trirutile lithium hexafluorotitanate (+0.8% biaxial strain parallel to (100)) was studied in r²SCAN, where its directionally averaged hole effective mass (harmonic mean) equals 3.562 m_0, its strain energy equals 0.179 meV per atom and its ⟨σ_∥⟩ (tension positive) equals 0.823 GPa. Within r²SCAN, KGeBiI6 (P312) (remark: doubtful) is found to have a directionally averaged hole effective mass (harmonic mean) of 4.681 m_0. Within AK13, TiZr2S4Se2 (P3m1) is found to have a directionally averaged hole effective mass (harmonic mean) of 0.408 m_0. Within r²SCAN, the scandium yttrium gallium nitride Sc3Y2Ga2N7 (R3m) (+1.2% biaxial strain parallel to (0001)) is found to have a directionally averaged hole effective mass (harmonic mean) of 0.565 m_0, a strain energy of 4.502 meV per atom and a ⟨σ_∥⟩ (tension positive) of 5.240 GPa. Within rVV10, C7H8N4O (P21) is found to have a directionally averaged hole effective mass (harmonic mean) of 2.743 m_0, a Hill shear modulus of 4.91 GPa, a Young's modulus E in the Hill approximation of 13.19 GPa and a VRH Poisson's ratio of 0.342. AlCdSbS (R3m) was studied in r²SCAN, where its directionally averaged hole effective mass (harmonic mean) equals 0.227 m_0. the magnesium mercury sulfide MgHg2S3 (Cm) was studied in LDA, where its directionally averaged hole effective mass (harmonic mean) equals 0.199 m_0. Pb5Mg2S5Se2 (Cm) was studied in TASK, where its directionally averaged hole effective mass (harmonic mean) equals 0.297 m_0 and its median optical excitation energy equals 4.625 eV. Within LDA, C10H4F2O2S (Pnma) (at 1.5 GPa) is found to have a directionally averaged hole effective mass (harmonic mean) of 8.047 m_0. the sodium bismuth iron oxide Na2BiFeO4 (P2/m) was studied in r²SCAN (remark: doubtful), where its directionally averaged hole effective mass (harmonic mean) equals 0.853 m_0. Zr3HfGeO10 (R3m) was studied in r²SCAN, where its directionally averaged hole effective mass (harmonic mean) equals 1.517 m_0. ordered Mg0.2Cd0.8S0.6Te0.1Se0.3 (Pm) was studied in GLLB-SC, where its directionally averaged hole effective mass (harmonic mean) equals 0.574 m_0. Within r²SCAN, the lead chromium oxide PbCr2O5 (P21/m) (remark: not the ground state; doubtful) is found to have a directionally averaged hole effective mass (harmonic mean) of 1.556 m_0. CsHBr2 (I4/mcm) was studied in r²SCAN (remark: doubtful), where its directionally averaged hole effective mass (harmonic mean) equals 1.298 m_0. Cd2ZnSSe2 (Cmc21) (-1.2% uniaxial strain along [100]) was studied in vdW-DF-cx, where its directionally averaged hole effective mass (harmonic mean) equals 0.250 m_0. C4O2Se4 (P21/c) (+1.5% biaxial strain parallel to (010)) was studied in rVV10 (remark: doubtful), where its directionally averaged hole effective mass (harmonic mean) equals 2.579 m_0.